First-principles data

When orthorhombic Cu3SeF2 (space group Immm) is calculated with PBEsol, the volume is 13.4 Å³ per atom.

We ran r2SCAN-L on rhombohedral caesium hexachloroniobate(V) (CsNbCl6) (space group R-3) (P = 6 GPa) and found that its volume is 23.3 Å³ per atom.